At the PBEsol level, hafnium oxide [No. 137] (+0.8% uniaxial strain along [100]) shows an elastic strain energy of 0.479 meV per atom and a uniaxial normal stress (compression negative) of 1.874 GPa.
According to HSE03, GaInCu2O4 [No. 164] (+2.4% biaxial strain in the (10-10) plane, other dimensions held) (remark: doubtful: it includes the strain energy of another functional's geometry) has an elastic strain energy of 30.87 meV per atom.
According to PBE, CaCd2ZnO4 [Pm] (+1.2% shear strain between [010] and [001]) has an elastic strain energy of 0.147 meV per atom and a shearing stress (τ) of 0.242 GPa.
According to PET-OMat-S+D3(BJ) (machine-learned potential), Mo3WS8 [No. 44] (+1% biaxial strain in the (010) plane) has an elastic strain energy of 2.994 meV per atom and a mean in-plane stress σ∥ (positive = tensile) of 2.641 GPa.
At the PBE level, SnHf3O8 [No. 38] (+1.5% uniaxial strain along [001]) shows an elastic strain energy of 1.559 meV per atom and a uniaxial normal stress (compression negative) of 3.192 GPa.
According to r2SCAN, ZnMg3O4 [No. 221] (+1.5% shear strain between [001] and [110]) has an elastic strain energy of 0.919 meV per atom and a shearing stress (τ) of 2.082 GPa.
At the MACE-MPA-0 (machine-learned potential) level, CdZrO3 [R3c] (+3% uniaxial strain along [1-100]) shows an elastic strain energy of 6.270 meV per atom and a uniaxial normal stress (compression negative) of 4.979 GPa.
At the MACE-MPA-0 (machine-learned potential) level, NiCoSi4 [No. 166] (-0.75% uniaxial strain along [11-20]) shows an elastic strain energy of 0.440 meV per atom and a uniaxial normal stress (compression negative) of -1.408 GPa.
According to PBE, KO3Br [No. 160] (+2.4% uniaxial strain along [1-100], other dimensions held) has an elastic strain energy of 0.646 meV per atom and a uniaxial normal stress (compression negative) of 0.725 GPa.
At the PET-OMat-S (machine-learned potential) level, VNbO4 [Cmmm] (+3% biaxial strain in the (010) plane) shows an elastic strain energy of 30.39 meV per atom and a mean in-plane stress σ∥ (positive = tensile) of 13.18 GPa.
At the PBEsol level, ZnSiN2 [R3m] (-2.4% biaxial strain in the (0001) plane) shows an elastic strain energy of 16.23 meV per atom and a mean in-plane stress σ∥ (positive = tensile) of -10.51 GPa.
According to LDA, RuPtNi2Ge4 [Pm] (-0.75% biaxial strain in the (010) plane) (remark: doubtful) has an elastic strain energy of 0.870 meV per atom.